{"compound": "gaseous SnH(OH)2", "system": "name: hydridodihydroxotin", "method": "binary-encounter-Bethe (BEB) theory on Hartree-Fock orbitals with an ωB97M-V threshold", "remark": "not checked against measurements", "peak total electron-impact ionization cross section [Å²]": 7.45, "electron energy at the peak of the ionization cross section [eV]": 78}
{"compound": "isolated slab of 6 cation layers cleaved from bulk brookite TiO2 parallel to (210)", "system": "indices in the a, b, c = 9.2, 5.4, 5.1 Å setting, adsorbate-free", "method": "r²SCAN+rVV10", "remark": "not checked against measurements", "spacing between cation layers 1 and 2 (counted from the surface, mean of both faces) [Å]": 3.500, "spacing between cation layers 2 and 3 (counted from the surface, mean of both faces) [Å]": 3.487, "spacing between cation layers 3 and 4 (counted from the surface, mean of both faces) [Å]": 3.488}
{"compound": "SiOCH model surface of methylated a-SiO2 (2.8 Si-CH3/nm², 1.4 OH/nm²)", "system": "reaction OH* + Hacac → acac* + H2O (Hacac = acetylacetone (enol)), in-plane cell area 1.45 nm²", "method": "optB88-vdW//r²SCAN+rVV10", "remark": "r2SCAN+rVV10 missed its lab check on barriers; a higher saddle may lie on the way; a lower path may exist; one patch of a glass that a learned potential made; the slab may have a lower form", "activation barrier (from the adsorbed state) [eV]": 1.38, "transition-state energy (relative to the separated reactants) [eV]": 0.37}
{"compound": "CH2CCHCCH adsorbate on Mo(110)", "method": "rev-vdW-DF2", "remark": "this method missed its lab check on binding energies", "harmonic free energy of adsorption at 10 Pa (200 °C) [eV]": -4.51, "harmonic free energy of adsorption at 10 Pa (300 °C) [eV]": -4.18, "harmonic free energy of adsorption at 10 Pa (400 °C) [eV]": -3.86}